Crystal & Symmetry & expt. & Method & Remark & Formation energy from the elements [eV atom⁻¹] \\
\hline
D1a Ni₄W & - & - & r²SCAN & doubtful: it includes the strain energy of another functional's geometry & -0.06 \\
Cu₅Sn₄ & I4/mmm & - & PET-MAD-S 1.6 (machine-learned potential) & - & 0.18 \\
Ag₂Al₄CoPt & P4mm & - & SevenNet-l3i5 (machine-learned potential) & - & -0.46 \\
Ni₃Ti & Pmmn & Ni3Ti (DO24, P63/mmc): formation enthalpy -140 kJ/mol & LDA & - & -0.48 \\